Simulation summary

We ran rev-vdW-DF2 on Co(iPr-amd)2 adsorbed on Co/Si-terminated CoSi(100) precovered with 10.2 H per nm² (1.56 nm² cell, iPr-amd: N,N'-diisopropylacetamidinate) (remark: close to its periodic image, so may depend on the cell's size) and found that its maximum Co-N bond length within the adsorbate is 2.11 Å.